Computed values

When W2Ba3O9 (R-3c, no. 167) is calculated with r2SCAN, the computed bandgap energy is 3.92 eV.
We ran r2SCAN on Fr2PbO2 (P-1) and found that its magnetization M is 0.00 μ_B/atom.
We ran r2SCAN on ScAu2Al (Fm-3m) and found that its magnetization M is 0.00 μ_B/atom.
When Ge11Si5O32 (Cmmm, no. 65) is calculated with r2SCAN, the self-trapped hole (STH) binding energy is 0.06 eV and the self-trapped hole (STH) level above Ev is 0.49 eV.
When Ga3O4F (Pnnm, no. 58) is calculated with r2SCAN, the volume is 12.8 A^3/atom.
When SnAl3ZnAs5 (C222, no. 21) is calculated with r2SCAN, the magnetization M is 0.00 μ_B/atom.
We ran r2SCAN on La3ThO6I (C2/m) and found that its volume is 20.7 A^3/atom.
When SnHgAg2TeSe3 (Cm, no. 8) is calculated with HSE06, the computed smallest direct band-gap energy Eg,dir is 0.26 eV and the computed energy gap including spin-orbit interaction is 0.20 eV.
When Ga2In2Pt3Cs (P4mm, no. 99) is calculated with r2SCAN+rVV10, the magnetization M is 0.00 μ_B/atom.
When Ca5Ge2Te2 (Cmce, no. 64) is calculated with r2SCAN, the computed bandgap energy is 1.26 eV.
When a (110)-oriented surface of GaLiSi2O6 (P21/c, no. 14) (on: cation) is calculated with r2SCAN, the NH3 adsorption energy at a metal or metalloid cation site is -1.32 eV.
When the (0001) surface of CoPd (R-3m) is calculated with r2SCAN, the specific surface energy is 1.22 J m-2.